Simulation summary

DFT-PBEsol run on Ga₆AlP₂As₅ (Cm), Si(P) defect (next to 1 Al and 3 Ga), 1 of 6 replaced finished: substitution energy = 1.69 eV
DFT-r2SCAN run on ScMnAsO (P4/nmm), Hf(Sc) defect, 1 of 8 replaced (remark: doubtful: it includes the strain energy of another functional's geometry) finished: substitution energy = 0.47 eV
DFT-HSE06 run on Cd₂Zn₃O₅ (R-3m), Mn(Zn) defect (site 1 of 2), 1 of 12 replaced (remark: doubtful: the result may have an error that comes from the set-up or the analysis) finished: substitution energy = -0.88 eV
DFT-HSE06 run on Zr2Mo2C3 (P-1), B substituting for C (next to 3 Mo and 3 Zr), 1 in 15 finished: substitution energy = 0.34 eV